p(2×2) asymmetric-dimer phase of bare Si(100), band of the Si-N stretch of N bonded to two C and Si (mixed with the symmetric N-C stretch of CH3 bonded to N; one mode per cell) at the reacting site after the step SiMe3(NMe2) → SiMe3* + NMe2*, cell covering 1.2 square nanometres
functional: DFT (PBEsol)
remark: not checked against measurements; the product may have lower forms
infrared band strength per cell for out-of-plane polarisation: 3.6 km/mol

β-Si3N4(0001) with 6.0 NH2 and 6.0 NH per nm², band of the symmetric C-H stretch of CH3 bonded to C (2 modes per cell) at the reacting site before the step N-Hf(NH2)(NEtMe)2* + NH3 → N-Hf(NH2)2(NEtMe)* + HNEtMe (earlier: Hf(NEtMe)4 binds at N-H and loses NEtMe as HNEtMe, then NH3 replaces the grafted group's NEtMe with NH2, releasing HNEtMe), 1.5 nm² cell
functional: r2SCAN+rVV10
remark: not checked against measurements
infrared band strength per cell for out-of-plane polarisation: 1.7 km/mol